Simulation summary

Q: What does PBEsol+D3(BJ)-ATM give for Ba replacing La (BaLa) in LaAlO3 in I4/mcm, No. 140 (25% Ba doping)?
A: The calculated largest spacing between adjacent energy levels near the Fermi level is 3.814 eV and the calculated energy gap between occupied and unoccupied states is 0.000 eV.
Experiment gives undoped LaAlO3 (perovskite, R-3c) a band gap of 5.6 eV.